DFT results

calcium tantalum oxide Ca₄Ta₂O₉ (No. 165), (112̄0) face
functional: DFT (r2SCAN)
semilocal ionisation energy: 7.51 eV
semilocal electron affinity: 2.42 eV

GaTi4Ge2SbO16 (Pmma), (001) surface
functional: r2SCAN+rVV10
semilocal ionisation energy: 7.95 eV
semilocal electron affinity: 6.16 eV

(100) Cs₃LiMgGaAs₃ surface (No. 39)
functional: r2SCAN+rVV10
semilocal ionisation energy: 1.43 eV
semilocal electron affinity: 0.25 eV

(0001) KMg₃Sn₂Sb₃O₁₅ surface (No. 147)
functional: r2SCAN+rVV10
semilocal ionisation energy: 3.71 eV
semilocal electron affinity: 0.47 eV